Computed values

Compound, Space group, Theory, Computed E_gap [eV]
Tl₃RhO₆, R-3, HSE06, 0.46
ScSb₃Te₆, R-3m, GW (G0W0@r²SCAN), 1.15